Hf3NbAl2 (P-3m1, trigonal) / r2SCAN / calculated band gap: 0.00 eV